compound & system & functional & remark & core-level Si 2p binding-energy shift (relative to the same atom without the defect) [eV] \\
\hline
SiO2 on Si(001) (model 2) & Si atom (bonded to 1 H at 1.71 Å and 4 Si at 2.33 to 2.51 Å; bonded to the added H; 8.1 Å into the Si from the interface) at interstitial H (charge -1; 9.1 Å into the Si from the interface) in a stack & HSE06 ΔSCF & atoms' shifts narrowly missed their lab check; one small model of the interface; the frozen core made Si's shifts 12% too large in test molecules & -0.46 \\